Simulation summary

Sr2SnHfO6 (#123) by PBE -> E_form -2.8 eV per atom
bismuth monophosphide (BiP) (#216) by MACE-MPA-0 (machine-learned potential) -> E_form 0.3 eV per atom
NaTl2NiF6 (#225) by PBE+U -> E_form -2.2 eV per atom
Y3Fe4Zn4 (#217) by PBE -> E_form -0.1 eV per atom
RbAl3C5 (#38) by PBEsol -> E_form 0.8 eV per atom
Nb5N6 (#193) by PBE -> E_form -1.1 eV per atom
BaVGe3O9 (P-6c2) by PBE+U -> E_form -2.4 eV per atom
tantalum(V) oxide (Ta2O5) (#139) by revPBE (remark: doubtful: it includes the strain energy of another functional's geometry) -> E_form -2.6 eV per atom [lab value: Ta2O5 (β, orthorhombic): formation enthalpy -2047.3 kJ/mol]